Computed values

| formula | symmetry | case | functional | remark | result |
|---|---|---|---|---|---|
| RbIO3 | Pmn21 | - | DFT-HSE06 | - | lattice constant a 6.463 Å; lattice constant b 4.562 Å; lattice constant c 6.515 Å |
| La4SbP2Se | P2/m | neutral P interstitial, 32-atom cell | SOGGA | - | density of states within about 0.4 eV of the Fermi level 0.348 states/eV per atom |
| ZrCoGe | P4/nmm | (001) surface, 6.4 Å film | DFT-PBEsol | - | surface energy 1.52 J/m² |
| AgPdAu2Sn16 | P2, #3 | - | MS2 | - | calculated band gap 0.00 eV |
| InGa5AsSb5 | P3m1, #156 | neutral antimony on the gallium site (Sb_Ga) (site 5 of 5), 36-atom cell, from the pure elements | PET-OMat-S (machine-learned potential) | - | defect formation energy 1.50 eV |
| Zr2PdAl3 | P63/mmc, #194 | - | EAM (force field) | doubtful: it relaxed to a cell whose proportions differ from the given one's by over 8% | elastic constant C44 28.02 GPa; Poisson's ratio (Hill average) 0.383; longitudinal speed of sound in a polycrystal 5.418 km/s; transverse speed of sound in a polycrystal 2.357 km/s; elastic Debye temperature 300.8 K |
| SrYAgSe3 | C2/m | neutral Ag vacancy, 36-atom cell, from the pure elements | DFT-PBEsol | doubtful: it relaxed to a cell whose proportions differ from the given one's by over 8% | defect formation energy 0.52 eV |
| LaO2 | P-1, #2 | (010) face, 12.7 Å film | DFT-r2SCAN | - | work function 3.76 eV |
| Au2Zn3 | P-3m1 | Ni substituting for Au, 1 in 18 | HISS | - | density of states within about 0.4 eV of the Fermi level 0.307 states/eV per atom |
| Ba2TlNbO6 | R-3, #148 | neutral hydrogen interstitial defect (H_i), 30-atom cell | DFT-r2SCAN | - | calculated widest gap near the Fermi level 2.077 eV; calculated gap between filled and empty levels 0.000 eV |
| La2Ir4Sn3Sb | P-4m2, #115 | neutral tin vacancy (V_Sn) (4-fold site), 30-atom cell, from the pure elements | GAM | doubtful: it includes the strain energy of another functional's geometry | defect formation energy 1.47 eV |
| CuZnP2O7 | C2, #5 | fluorine substituting for oxygen (F_O) (site 1 of 4), 1 in 28 | DFT-PBEsol | doubtful: the cell's symmetry or starting geometry may have kept it from a lower structure | largest spin moment on one atom 0.544 μB |
| Ti3Co2RuSi3 | Amm2, #38 | - | SevenNet-0 (machine-learned potential) | - | bulk modulus 186 GPa |
| CsTl2NbTe2Se2 | Fmm2 | - | PET-OMat-S (machine-learned potential) | - | bulk modulus 15 GPa |
| Hf3Ir5B2 | P4/mbm, #127 | palladium substituting for iridium (Pd_Ir) (12-fold site), 10% Pd | v2-sregTM | - | density of states within about 0.4 eV of the Fermi level 0.382 states/eV per atom |
| TiAgCuAl | P4mm, #99 | (110) face, 8.0 Å film | DFT (LDA) | - | work function 4.33 eV |